First-principles data

Crystal & Symmetry & Theory & Volume per atom [Å3/atom] \\
\hline
triclinic Mo$_{5}$Fe$_{3}$O$_{12}$ & P1, #1 & r2SCAN+U & 11 \\